{"compound": "hexagonal Re", "space_group": "P6_3/mmc", "system": "free-standing 0.48 nm thick (10-10) film, 4-atomic-layer slab, Re-terminated on both sides with an unrelaxed first interlayer spacing of 0.80 Å", "method": "PBEsol on rescaled r2SCAN geometries", "remark": "this method missed its lab check on elements' work functions", "Φ [eV]": 4.75}